Calculated properties

[AM05] YNi2Si2 (space group I4/mmm), Al substituting for Ni, 1 in 10: near-Fermi-level density of states (DOS, window half-width ≈ 0.4 eV) = 0.530 states/eV per atom
[DFT-PBE] Al2NP (space group P3m1), (11-20) surface, d_slab = 5.2 Å: ⟨dNN⟩ = 1.974 angstrom, z_max − z_min of the slab's atomic positions = 4.351 angstrom, separation of the closest pair of atoms = 1.813 angstrom